First-principles data

[r²SCAN] La3NbO7 [#63]: B0 = 129 GPa
[r²SCAN+rVV10] Pb3Sb2Te2S4 [#166]: basal-plane hole effective mass = 0.16 mₑ, c-axis hole mass mh,c = 0.18 mₑ
[HSE] Ag2CuPt2O6 [#12]: calculated lowest direct bandgap = 2.66 eV, calculated SOC-corrected band gap = 2.49 eV
[r²SCAN+U] CuNiF4 [Pc]: shortest Cu–F bond length = 1.87 angstrom, shortest Ni–F bond length = 2.00 angstrom
[r²SCAN] ScCo6Ga6 [Immm]: ΔEf = -0.30 eV/atom
[r²SCAN] CaCu2Ga3 [P6/mmm]: width of the energy range where the principal components of Re ε differ in sign = 0.00 eV, average interband ε₂ between 800 and 2500 nm = 29
[r²SCAN+U shifted to the HSE06 gap] CrO(PO4) [#62]: RI (long-wavelength limit) = 1.97, ion-clamped dielectric constant = 3.89, real refractive index (589 nm) = 2.05, Δn (long-wavelength limit) = 0.140, Δn(589 nm) = 0.155, Abbe number Vd = 17
[r²SCAN+rVV10 shifted to the HSE06 gap] mercury(II) hydroxide nitrate [#14]: direct-transition absorption onset at α = 1 × 10⁴ cm⁻¹ = 4.43 eV, calculated E_onset − Eg = 0.65 eV, direct-transition absorption onset at α = 10 × 10⁴ cm⁻¹ = 5.54 eV, linear absorption coefficient (direct transitions, 589 nm) = 0.00 per μm, ideal solar conversion efficiency of a 0.5 micron thick PV cell without phonon-assisted absorption = 0.0 %
[r²SCAN] Sc2FeGa3 [#2]: ΔEf = -0.51 eV/atom
[r²SCAN+rVV10] Cs2PbBr3Cl [#71]: shortest Pb–Cl bond length = 2.80 angstrom, shortest Pb–Br bond length = 2.91 angstrom, shortest Cs–Br bond length = 3.53 angstrom
[r²SCAN] La2Pd3Ga4Al [#115]: La-5d N(EF) per eV per La atom = 0.80, La-4f N(EF) per eV per La atom = 0.083, Pd-4d N(EF) per eV per Pd atom = 0.23, Ga-4s N(EF) per eV per Ga atom = 0.033, Ga-4p N(EF) per eV per Ga atom = 0.55, Al-3p N(EF) per eV per Al atom = 0.22
[r²SCAN] KLaTiO4 [P4/nmm]: electron density-of-states effective mass = 2.4 mₑ, effective density of states in the conduction band at 300 K = 9.2e+19 cm⁻³, energy offset of the second conduction band from the first = 0.00 eV, hole effective mass mh* = 8.1 mₑ, hole DOS mass mdh = 16 mₑ, VB effective density of states at 300 K = 1.6e+21 cm⁻³
[r²SCAN] AgNiSe3 [#12]: elastic constant C11 = 95.8 GPa, elastic constant C12 = 47.8 GPa, elastic constant C13 = 52.6 GPa, elastic constant C22 = 100 GPa, elastic constant C23 = 57.7 GPa, elastic constant C33 = 150 GPa
[r²SCAN+U+rVV10] RbCo2ScBr8 [#12]: shortest Co–Br bond length = 2.35 angstrom, shortest Sc–Br bond length = 2.62 angstrom, shortest Rb–Br bond length = 3.45 angstrom
[r²SCAN] francisite-type YCu3O2(SeO3)2Cl: shortest Se–O bond length = 1.71 angstrom, shortest Cu–O bond length = 1.89 angstrom, shortest Y–O bond length = 2.29 angstrom, shortest Cu–Cl bond length = 3.01 angstrom
[r²SCAN] Ta2Mn3Fe [#166]: calculated SOC-corrected band gap = 0.00 eV